{"compound": "monoclinic Al2NiO5", "space_group": "C2/c", "method": "r2SCAN+U", "mass density [g/cm³]": 4.55, "decomposition energy (negative if stable) [meV/atom]": 46}
{"compound": "orthorhombic bismuth selenide", "space_group": "Pnnm", "method": "r2SCAN+rVV10", "mass density [g/cm³]": 7.63, "decomposition energy (negative if stable) [meV/atom]": 78, "cohesive energy of the solid [eV atom⁻¹]": 3.00, "expt.": "Bi2Se3 (R-3m): cohesive energy 2.62 eV per atom (heats of formation); Bi2Se3 (tetradymite, R-3m): density 7.51 g/cm³"}
{"compound": "monoclinic Al2Fe3Sc", "space_group": "C2/m", "method": "r²SCAN", "mass density [g/cm³]": 5.24, "decomposition energy (negative if stable) [meV/atom]": 180, "cohesive energy of the solid [eV atom⁻¹]": 4.32, "density of states at the Fermi level [per eV per atom]": 0.57}
{"compound": "monoclinic CoNi2S6", "space_group": "P21/c", "method": "r²SCAN", "mass density [g/cm³]": 4.56, "decomposition energy (negative if stable) [meV/atom]": 10, "cohesive energy of the solid [eV atom⁻¹]": 3.96}
{"compound": "monoclinic AlO3Ru", "space_group": "C2/m", "method": "r²SCAN", "mass density [g/cm³]": 5.55, "decomposition energy (negative if stable) [meV/atom]": 168, "cohesive energy of the solid [eV atom⁻¹]": 5.71}
{"compound": "monoclinic AgSeTl", "space_group": "P21/m", "method": "r²SCAN", "mass density [g/cm³]": 8.38, "cohesive energy of the solid [eV atom⁻¹]": 2.81, "expt.": "AgSeTl (TiNiSi type, Pnma): density 8.93 g/cm³ (X-ray diffraction)"}
{"compound": "GeO", "space_group": "Pmn21", "system": "no spin", "method": "r2SCAN+rVV10", "mass density [g/cm³]": 4.80, "cohesive energy of the solid [eV atom⁻¹]": 4.67}
{"compound": "monoclinic Al3CuO5", "space_group": "Cm", "method": "r²SCAN", "mass density [g/cm³]": 4.32, "decomposition energy (negative if stable) [meV/atom]": 48, "cohesive energy of the solid [eV atom⁻¹]": 6.02}
{"compound": "Ca2SiO4", "space_group": "Fd-3m", "method": "r²SCAN", "mass density [g/cm³]": 3.38, "decomposition energy (negative if stable) [meV/atom]": 231, "cohesive energy of the solid [eV atom⁻¹]": 5.98, "expt.": "Ca2SiO4 (phase not stated): density 3.28 g/cm³ (293 K)"}
{"compound": "orthorhombic Mg4Na4Pb3", "space_group": "Pmmm", "method": "r²SCAN", "mass density [g/cm³]": 4.41, "decomposition energy (negative if stable) [meV/atom]": 76, "cohesive energy of the solid [eV atom⁻¹]": 1.94, "density of states at the Fermi level [per eV per atom]": 0.19}
{"compound": "monoclinic Ga2O3Sn", "space_group": "P2/m", "method": "r2SCAN+rVV10", "mass density [g/cm³]": 6.34, "decomposition energy (negative if stable) [meV/atom]": 49, "cohesive energy of the solid [eV atom⁻¹]": 4.75, "density of states at the Fermi level [per eV per atom]": 0.09}
{"compound": "TlFeTe2", "space_group": "Fdd2", "method": "r2SCAN+rVV10", "mass density [g/cm³]": 6.56, "cohesive energy of the solid [eV atom⁻¹]": 3.19}
{"compound": "orthorhombic GePtZr", "space_group": "Pnma", "method": "r2SCAN+D4", "mass density [g/cm³]": 11.68, "density of states at the Fermi level [per eV per atom]": 0.07}
{"compound": "orthorhombic CaHf2MnSe6", "space_group": "Cmc21", "method": "r²SCAN", "mass density [g/cm³]": 6.31, "decomposition energy (negative if stable) [meV/atom]": 93, "cohesive energy of the solid [eV atom⁻¹]": 4.81}
{"compound": "tetragonal AlScSi2Yb", "space_group": "P42/mnm", "method": "r²SCAN", "mass density [g/cm³]": 5.39, "decomposition energy (negative if stable) [meV/atom]": 1, "cohesive energy of the solid [eV atom⁻¹]": 4.49, "density of states at the Fermi level [per eV per atom]": 0.45}
{"compound": "rhombohedral HgMg2O3", "space_group": "R-3m", "method": "r2SCAN+rVV10", "mass density [g/cm³]": 7.06, "decomposition energy (negative if stable) [meV/atom]": 22, "cohesive energy of the solid [eV atom⁻¹]": 4.30}
{"compound": "orthorhombic GaIr2Mn4Os", "space_group": "Pmm2", "method": "r²SCAN", "mass density [g/cm³]": 12.95, "decomposition energy (negative if stable) [meV/atom]": 53, "cohesive energy of the solid [eV atom⁻¹]": 5.08, "density of states at the Fermi level [per eV per atom]": 0.40}
{"compound": "hexagonal Mg2O8Ti3", "space_group": "P63mc", "method": "r²SCAN", "mass density [g/cm³]": 3.76, "decomposition energy (negative if stable) [meV/atom]": 48, "cohesive energy of the solid [eV atom⁻¹]": 6.31}
{"compound": "monoclinic CsFe3O6Sr", "space_group": "P21", "method": "r2SCAN+U", "mass density [g/cm³]": 4.05, "decomposition energy (negative if stable) [meV/atom]": -4}
{"compound": "monoclinic BCr2InS6", "space_group": "P21/c", "method": "r2SCAN+rVV10", "mass density [g/cm³]": 3.96, "decomposition energy (negative if stable) [meV/atom]": 42, "cohesive energy of the solid [eV atom⁻¹]": 4.29}
{"compound": "orthorhombic PtSn3Ta2", "space_group": "Pmma", "method": "GGA-PBEsol", "mass density [g/cm³]": 12.63, "density of states at the Fermi level [per eV per atom]": 0.46}
{"compound": "monoclinic CsNiO2", "space_group": "C2/m", "method": "r²SCAN", "mass density [g/cm³]": 4.25, "decomposition energy (negative if stable) [meV/atom]": 1, "cohesive energy of the solid [eV atom⁻¹]": 4.08}
{"compound": "orthorhombic beryllium oxide", "space_group": "Pnma", "method": "r²SCAN", "mass density [g/cm³]": 2.71, "decomposition energy (negative if stable) [meV/atom]": 68, "cohesive energy of the solid [eV atom⁻¹]": 6.23, "expt.": "BeO (P63mc): density 3000 kg/m³ (300 K), cohesive energy 6.09 eV per atom"}
{"compound": "tetragonal KN2W", "space_group": "I-42d", "method": "r²SCAN", "mass density [g/cm³]": 5.61, "decomposition energy (negative if stable) [meV/atom]": 64, "density of states at the Fermi level [per eV per atom]": 0.44}